Calculated properties

Within HSE06, tetragonal EuOsSi [P4/nmm, tetragonal] is found to have a computed E_gap of 0.0 eV.
tetragonal Y2Ni2Pt5Zn [P4/mbm, tetragonal] was studied in r2SCAN, where its computed E_gap equals 0.0 eV.